First-principles data

DFT-PBE predicts that a Sb dopant on a Ge site (Sb_Ge) (site 2 of 3) in Ge7Si (R3, no. 146) (with 3.57% antimony) has a density of states N(E) averaged over approximately EF ± 0.4 eV of 0.241 states/eV per atom. r2SCAN+D3(BJ) predicts that a nanosheet of SnF4 (I4/mmm, no. 139) (4 ML) has a conduction band minimum below the vacuum level of 6.93 eV. DFT-PBE gives the (10-10) face of hexagonal NiS (t_film = 12.0 Å) an average distance from each atom to its closest neighbor of 2.341 Å, a separation of the film's two opposite outermost atomic planes of 10.82 Å and a shortest interatomic distance of 2.326 Å. RPBE predicts that the neutral Mo vacancy (V_Mo) in a sheet of WMoSe4 (36 atoms per supercell) has a total spin magnetic moment of the cell of 2 μB and a maximum atom-resolved spin moment of 0.199 μB. DFT-PBEsol predicts that the neutral W vacancy (V_W) in 2H-WSe2 (24-atom host supercell, W-rich regime) (remark: doubtful: it includes the strain energy of another functional's geometry) has an energy of formation of 4.73 eV. vdW-DF-cx predicts that the (0001) face of Mn3Ir (P63/mmc, no. 194) (t_film = 6.0 Å) (remark: doubtful: it includes the strain energy of another functional's geometry) has a surface energy γ of 3.39 J/m^2. DFT-PBEsol predicts that La substituting for Ba in BaAlSi (P-6m2) (1 in 8) has a density of states N(E) averaged over approximately EF ± 0.4 eV of 0.492 states/eV per atom. r2SCAN+rVV10 gives a sheet of AlBr3 (C2/m) (2 layers) a calculated smallest direct gap of 4.492 eV. rev-vdW-DF2 predicts that a nanosheet of Ge2SbBiS5 (P3m1, no. 156) (2 ML) has an energy of cleavage of 0.33 J/m^2. DFT (r2SCAN) gives a neutral Ta-on-Hf antisite defect (Ta_Hf) in Hf2Ta3NbN6 (P-6m2, no. 187) (48-atom supercell, elemental reference states) (remark: doubtful: it includes the strain energy of another functional's geometry) an energy of formation of 1.10 eV. MACE-MPA-0 (machine-learned potential) gives neutral interstitial As (As_i) in ZB InAs (32-atom host supercell, In-rich regime) an energy of formation of 2.54 eV. DFT-PBEsol gives the (11-20) face of Mg2SSe (P3m1, no. 156) (t_film = 10.3 Å) a conduction band minimum below the vacuum level of 3.14 eV. DFT-PBEsol gives the neutral W vacancy (V_W) in HfW2NbO8 (P2/m, no. 10) (24 atoms per supercell) a density of states N(E) averaged over approximately EF ± 0.4 eV of 0.313 states/eV per atom. rev-vdW-DF2 predicts that a neutral H interstitial in ScGe2SbTe5 (P3m1) (36-atom cell) has a displacement d_max of the most displaced host atom of 0.124 Å. DFT (LDA) predicts that a P dopant on a S site (P_S) (site 1 of 6) in Cd5HgS6 (P3m1, no. 156) (substitution level 1/18) has a calculated largest energy gap near the Fermi level of 0.365 eV and a calculated energy of the lowest unoccupied state relative to the highest occupied state of 0.000 eV. DFT-PBE predicts that the neutral Te vacancy (V_Te) (6-fold site) in a sheet of Sb2SSeTe (20-atom supercell, elemental reference states) has an energy of formation of 1.20 eV.